With r2SCAN ΔSCF on r2SCAN+rVV10 geometries, we obtain for a surface Ga atom (bonded to 5 O; 1.7 Å below the adsorbate-free surface's top heavy atom) beside reacted AlMe2Cl (split into CH3AlCl (on Ga and O) and CH3 (on Ga)) on clean β-Ga2O3(010) slab (surface concentration Γ = 0.73 nm⁻²) (remark: its lab check passed, but had no case like this; the surface is metastable, as it has a lower form; other products may be lower) a Ga 2p3/2 CLS relative to the substrate component of 0.48 eV, an initial-state contribution to the Ga 2p3/2 core-level shift relative to the substrate peak of 0.51 eV and a ΔBE_final(Ga 2p3/2) vs. substrate peak of -0.03 eV.